Simulation summary

Crystal  Symmetry  Theory  Remark  Result
Ag₂CaBr₄  C2/m  GFN1-xTB (tight binding)  -  bulk elastic modulus 27 GPa
TlNa₄Cl₅  Immm  vdW-DF-cx  without LO-TO splitting  maximum zone-center phonon frequency (no LO-TO splitting) 226 cm^-1